Al₃NAs₂ (I4̄m2), biaxial ε∥ = +4.5%, (001) plane by GW (G0W0@r2SCAN) → computed band gap Eg 1.71 eV
PbTi₂O₅ (Pmmn), at 4.5 GPa by evGW0@PBEsol → computed direct band gap 4.393 eV